the gas-phase reaction GeH3(NEt2) → GeH3 + NEt2 was studied in PBE0-D3(BJ), where its Ge-N bond distance to the departing ligand in the reactant complex equals 1.840 Å, its total WMBO to the leaving ligand equals 0.88, its relaxed bond stiffness (inverse compliance) of the bond being cleaved equals 317 N/m, its Bader charge of the leaving ligand in the reactant equals -0.52 e and its unrelaxed electronic dissociation energy equals 302 kJ mol⁻¹. Within rev-vdW-DF2, SiH2Br2 bound to the Si-terminated (210) face of HfSi (unit cell with b < c < a) (remark: some starts fell apart, so it may be short-lived) is found to have a minimum adsorbate–surface Br–Hf distance of 2.69 Å, a minimum adsorbate–surface Si–Hf distance of 2.63 Å, a minimum adsorbate–surface H–Hf distance of 1.96 Å, a longest Br–Si bond in the adsorbed species of 2.61 Å and a longest Si–H bond in the adsorbed species of 1.65 Å. Within PBEsol ΔSCF on r2SCAN+rVV10 geometries, a C atom (in C6H18HfN3; bonded to 3 H and N; one of 6 alike) of reacted Hf(NMe2)4 (split into C6H18HfN3 (on Hf and O) and C2H7N (with H from the slab, with no bond to the surface)) on hydroxylated monoclinic HfO2(-111), with 2.3 terminal OH and 2.3 bridging OH per nm² (coverage 0.76 per nm²) (remark: not checked against measurements; other products may be lower) is found to have a shift of the carbon 1s binding energy from that of carbon bonded to 3 H and one N in tetrakis(dimethylamino)hafnium vapour of -0.23 eV. Within PBEsol, P at the Mo/TiN coincidence phase boundary, (110) plane of Mo against the Ti-terminated (111) plane of TiN (1 solute per 0.98 nm², 14:13 surface unit cell match, twist angle 0.8°, TiN strain 0.2% and -2.7%) (remark: the same calculation in r2SCAN missed its lab check; an idealized interface, with no sites tried inside the TiN) is found to have a Rice-Wang strengthening energy per solute atom (positive = strengthening, negative = embrittling), solute remaining on the TiN surface of -1.10 eV. The reaction [C2H5O]* + Mo(PhEt)2 → [C2H5O]Mo(PhEt)* + PhEt (Mo(PhEt)2 = bis(ethylbenzene)molybdenum) at a full inhibitor layer of ethanol (bound by EtOH → C2H5O* + ½ H2; 6.7 per nm²) on bare TiN(100) (1.78 nm² cell, gas at 10 Pa) was studied in transition-state theory on optB88-vdW//r2SCAN+rVV10 (remark: not checked against measurements; a by-product's leaving isn't counted; a spectator ligand has slipped on or left its metal; from a constrained structure, not a true saddle; its electronic state is in doubt; other bonds change too; with estimated vibrations), where its common logarithm of the net per-site reaction rate in s⁻¹ at 150 °C, competition from other reactions ignored equals -33.3, its common logarithm of the net per-site reaction rate in s⁻¹ at 250 °C, competition from other reactions ignored equals -27.3 and its common logarithm of the net per-site reaction rate in s⁻¹ at 350 °C, competition from other reactions ignored equals -23.1. an antiparallel bilayer of WS2 on MoS2 midway between AbA BaB and AbA CbC stacking (sites lettered from the bottom, anions in capitals, strained to a common lattice) was studied in HSE06-D3(BJ) on r2SCAN+rVV10 geometries (remark: not checked against measurements; sensitive to the layer spacing, which this method didn't relax), where its total energy relative to the AbA BaB configuration equals 31.30 meV per unit cell. the splitting of surface-bound BH into boron and hydrogen adatoms on the (110) face of molybdenum precovered with 8.9 chlorine atoms per square nanometer (supercell area of 1.12 nm²) was studied in r2SCAN+rVV10//rev-vdW-DF2 (remark: not checked against measurements; the surface itself rearranges; the layer rearranges into a higher form than its reference, and a lower one may exist; an adsorbed atom has sunk below the surface), where its reaction energy E_rxn, non-interacting separate adsorbates equals 0.54 eV. Within r2SCAN+rVV10, the etch step (*O)3Si(OH) + HF(g) → (*O)2SiF(OH) + *OH (HF breaking the Si-O back bond, with a neighbouring group of the surface as the proton's relay) on amorphous SiO2 with a surface concentration of 1.4 free –OH sites/nm² (initial d(Si-O) = 1.62, 1.63, 1.65, 1.66 Å at the reacting Si, 1.63 Å bond broken, cell area 1.45 nm²) (remark: not checked against measurements; one patch of a glass that a learned potential made; one site of one small amorphous model; other bonds change too; the surface is metastable, as it has a lower form) is found to have a relative energy of the product (separated reactants = 0) of -1.48 eV. Within transition-state theory on optB88-vdW//r2SCAN+rVV10, aniline adsorbed on bare WC(0001), ending in W (0.88 nm² surface unit cell, gas-phase pressure of 10 Pa) (remark: not checked against measurements) is found to have a common logarithm of the fraction of sites occupied by the intact molecule at equilibrium at 250 °C, disregarding reactions of 0.0. Within r2SCAN with HSE06 band edges, a F dopant on an O site in rhombohedral barium titanate (remark: such peaks were too low in GaN; this method missed its lab check on levels) is found to have a vertical emission energy for radiative hole capture by the 0 state of 2.88 eV. A Li dopant on a Ga site in wurtzite gallium nitride (P63mc) (charge +1, spin 3/2, about Cs symmetry, nucleus: Ga with 4 N at 1.93 to 1.96 Å, 1.96 Å from the atom with the most spin, mean of 2 alike) was studied in r2SCAN on HSE06 geometries (remark: a lower, rearranged state exists; the ground state is unsure; the isotropic part lacks core polarization; in a test radical the isotropic part was over 25% off the all-electron value), where its isotropic hf interaction constant a of ⁶⁹Ga equals -34.6 MHz and its axial hyperfine coupling constant b of ⁶⁹Ga (with A∥ = a + 2b) equals 0.56 MHz. Within r2SCAN-D4//ωB97X-D3(BJ), the gas-phase dissociative ionization e⁻ + AsH2(OiPr) → AsH2⁺ + OiPr + 2 e⁻ (remark: not checked against measurements) is found to have a thermodynamic energy threshold E_thr at 0 K of 12.30 eV. Within CCSD(T)//ωB97X-D3(BJ), the gas-phase DEA reaction InFI2 + e⁻ → InFI⁻ + I (remark: not checked against measurements) is found to have a thermodynamic energy threshold E_thr at 0 K of -0.73 eV. the argon–rhenium neutral-atom pair in isolation (lowest-lying state found, measured from the free-atom dissociation limit) was studied in scalar-relativistic ωB97M-V (remark: not checked against measurements; lacks spin-orbit coupling, which matters here), where its interatomic potential at 1.6 Å equals 13.33 eV, its interatomic potential at 1.8 Å equals 6.660 eV, its interatomic potential at 2 Å equals 3.505 eV, its interatomic potential at 2.2 Å equals 1.957 eV, its interatomic potential at 2.4 Å equals 1.157 eV and its interatomic potential at 2.6 Å equals 0.695 eV. Within RPBE on rescaled rev-vdW-DF2 geometries, diffusion of C toward the bulk at the Co/Si-terminated CoSi(100) surface (C coverage 1.3 atoms/nm², from the most stable surface site to the most stable subsurface site up to 2.15 Å deep) (remark: not checked against measurements) is found to have an Ea (overall, without ZPE) of 0.72 eV. Within LAK on r2SCAN geometries, 3C-SiC (F-43m) at a substitutional P doping level of 7.6×10²⁰/cm³ (1.56% of Si sites) (periodic neutral impurities, r2SCAN lattice of the undoped host, spin-orbit coupling neglected) (remark: the same calculation in HSE06 missed its lab check) is found to have a theoretical carrier-induced bandgap shift at matched electron density (undoped host, uniform neutralising background) of -0.025 eV, an optical effective mass of the undoped host with the same number of electrons added in a jellium background of 0.350 mₑ and an unscreened plasma frequency of the undoped host with the same number of electrons in a jellium background of 1.72 eV. Within r2SCAN+rVV10//rev-vdW-DF2, the reaction CFCOH* → CFCO* + H* on Cu(111) (remark: the same calculation in rev-vdW-DF2 missed its lab check) is found to have a forward barrier Ea,fwd, referenced to the adsorbed reactant of 1.52 eV and an ETS relative to the gas-phase reactant of -1.68 eV. Within r2SCAN, an H atom (of a hydroxyl; nearest O at 0.980 and 1.89 Å; its O has In at 2.26 Å (which has 6 O), In at 2.28 Å (5 O), In at 2.33 Å (6 O)) at interstitial H (charge +1; as a hydroxyl; nearest metals In at 2.7 Å, In at 2.7 Å, Ga at 2.8 Å, In at 2.8 Å and In at 2.9 Å) in amorphous In-Ga mixed oxide with a molar In-to-Ga ratio of 1:1 (remark: such values missed their lab check, which had only other elements; a learned potential made the glass; includes a lasting rearrangement of the glass) is found to have a quadrupolar coupling C_Q(²H) of 0.251 MHz and a quadrupole asymmetry parameter η of 0.04. An O atom (bonded to 1 In and 3 Ga; 3.04 Å from the defect) at an O vacancy (charge 0; the missing O was bonded to 1 In and 3 Ga; nearest metals In at 1.8 Å, Ga at 1.9 Å, Ga at 2.3 Å, Ga at 2.3 Å and Ga at 3.2 Å) in amorphous In-Ga oxide (In:Ga = 1:2) was studied in r2SCAN (remark: such values missed their lab check; a learned potential made the glass), where its oxygen-17 quadrupolar coupling C_Q equals -1.32 MHz and its quadrupole asymmetry parameter η equals 0.60. Within RPBE//r2SCAN+rVV10, the etch step (*N)SiF3 + HCl(g) → *NH + SiClF3(g) (HCl breaking the last Si-N back bond; once the site has reacted with 2 HF) on Si3N4 (amorphous, surface F: 4.3 nm⁻², surface NH: 4.3 nm⁻²) (reaction site: Si, initial bonds to F: 1.57, 1.57 and 1.58 Å, to N: 1.68 Å, bond broken: 1.68 Å, cell area: 1.16 nm²) (remark: not checked against measurements; one patch of a glass that a learned potential made; one site of one small amorphous model; the reference surface relaxed to a lower form; the surface is metastable, as it has a lower form) is found to have an adsorption energy ΔE_ads of the unreacted species (more negative = more strongly bound) of 0.02 eV. the second activated complex formed as water breaks the In–As bond of InCl2(H2O)-AsH2 (a cluster mimicking InAs) in an aqueous medium (3 further explicit waters, in pure water, hydrolysis; at this point: In-As breaks) was studied in ωB97M-V/SMD//B3LYP-D4, where its Wiberg bond index (WBI) for the In-As bond to the departing group equals 0.13, its IAO-derived charge of the indium center equals 1.29 e and its leaving As atom charge (IAO) equals 0.15 e. Within r2SCAN, an O atom (bonded to 1 In and 2 Ga; 2.71 Å from the defect) at interstitial H (charge -1; as H on metal; nearest metals Zn at 1.5 Å, Ga at 2.5 Å, Ga at 2.7 Å, In at 2.9 Å and Ga at 3.0 Å) in amorphous InGaZnO4 generated with a cooling rate of 3 K/ps (remark: not checked against measurements; a learned potential made the glass; usually not the lowest form at this charge; includes a lasting rearrangement of the glass; without the cell's charged background, about 0.2 eV higher per unit of positive charge; with the core hole its sign may differ) is found to have an initial-state contribution to the O 1s binding energy shift from the average over O atoms in the defect-free film of -0.40 eV and an initial-state ΔBE(O 1s) vs. the same atom without the defect of 0.05 eV. the CH3C adsorbate layer on the Si termination of C49-TiSi2(021) (axis convention a < c < b) (supercell area of 1.36 nm²) was studied in RPBE//rev-vdW-DF2 (remark: not checked against measurements; the surface itself rearranges), where its integral formation energy per adsorbate at 8.8 nm⁻², CH4(g)/H2(g) references equals 3.13 eV and its integral formation energy per adsorbate at 11.1 nm⁻², CH4(g)/H2(g) references equals 3.56 eV. CF2O(ads) → CF2(ads) + O(ads) on the Rh(111) surface was studied in RPBE//rev-vdW-DF2 (remark: not checked against measurements), where its reaction energy E_rxn, non-interacting separate adsorbates equals -0.06 eV. Within PBEsol on HSE06 geometries, the model's 4 O atoms bonded to two In and one Ga in the amorphous InGaZnO4 in a stack of a-SiO2 on a-InGaZnO4 (model 2) (remark: atoms' shifts narrowly missed their lab check; one small model of the interface) is found to have an average initial-state binding-energy shift ΔEB of the O 1s level from its mean in the interior of the amorphous InGaZnO4 of -0.11 eV, an initial-state O 1s XPS shift (minimum, referenced to the average peak position inside the amorphous InGaZnO4 film) of -0.23 eV and a maximum initial-state O 1s core-level shift relative to the mean line inside the amorphous InGaZnO4 of -0.04 eV. Within ωB97X-D3(BJ), the transition state of the gas-phase silylation SiH2Cl2 + SiH2Cl2 → SiH2ClSiHCl2 + HCl (singlet path) is found to have an imaginary frequency magnitude of 1016 1/cm, an additional inter-reactant Si–H bond distance of 1.69 Å, a Mayer bond order (MBO) of the additional Si–H bond linking the reactants of 0.28 and a Σq_Hirshfeld (atoms of reactant 1) of -0.14 e. Within r2SCAN+rVV10, polar orthorhombic (Pca21) ZrO2 with Ba on 3.12% of the cation sites and compensating vacancies on 1.56% of the O sites (biaxially strained (0%) (001) film, single Zr31BaO63 SQS, coherent polarization reversal by exchange of the polar and nonpolar spacer layers) (remark: this method missed its lab check; real films switch at far lower fields) is found to have a forward intrinsic coercive field (maximum-slope estimate from the switching path) of 9.6 MV/cm and a homogeneous-switching coercive field from the path's steepest slope, backward of 7.6 MV/cm. atomic N adlayer on Si-terminated tetragonal WSi2(112) (supercell area of 1.24 nm²) was studied in rev-vdW-DF2 (remark: not checked against measurements), where its average formation energy per adsorbate at a coverage of 0.8 nm⁻², relative to gas-phase N2 equals -0.97 eV and its average formation energy per adsorbate at a coverage of 2.4 nm⁻², relative to gas-phase N2 equals -1.06 eV. Within optB88-vdW//rev-vdW-DF2, the RuCl2(CO)3 + H → RuCl(CO)3 + HCl reaction with all species adsorbed on Ru(0001) (remark: the same calculation in rev-vdW-DF2 missed its lab check; only an estimate, as no saddle converged) is found to have a reaction barrier referenced to the separately adsorbed reactants of 1.66 eV. the reaction Ti(C6H6)2(g) + 9/2 [AlH(CH3)2]2(g) → Al3Ti(s) + 6 Al(CH3)3(g) + 2 C6H6(g) + 9/2 H2(g) was studied in ωB97M(2) with measured sublimation enthalpies and rev-vdW-DF2's formation energy of the solid (remark: the same calculation in ωB97M-V missed its lab check), where its change in enthalpy on reaction, ΔH, at 298 K equals 1.28 eV. Within B2GP-PLYP-D3(BJ)//ωB97X-D3(BJ), the gas-phase DI process e⁻ + CF3SO3H → 2e⁻ + SO2(OH)⁺ + CF3 (parent molecule: trifluoromethanesulfonic acid) (remark: not checked against measurements) is found to have a thermodynamic energy threshold E_thr at 0 K of 12.30 eV. The ligand transfer F* + SiHCl(CH3)2 → Cl* + SiHF(CH3)2, which hands Cl to a top Al atom (originally bonded to 4 F and 2 O) on glassy AlOF (1.39 nm² supercell) was studied in RPBE//r2SCAN+rVV10 (remark: r2SCAN+rVV10 missed its lab check on barriers; one site of one small amorphous model; the starting site has a lower form), where its activation barrier relative to the adsorbed state equals 1.58 eV, its transition state energy with respect to the separated reactants equals 1.55 eV, its reverse reaction barrier with the products still adsorbed equals 1.73 eV and its overall barrier height with desorption, max(Ej − Ei) for state j after state i equals 1.58 eV.